rhombohedral strontium nitride chloride (R-3m, #166)
functional: PET-MAD-S 1.6 (machine-learned potential)
remark: without LO-TO splitting
maximum zone-center phonon frequency (no LO-TO splitting): 393 cm^-1

orthorhombic AlNaHg2As2 (Ibam, #72)
functional: PBE+D3
enthalpy of formation: -0.20 eV/atom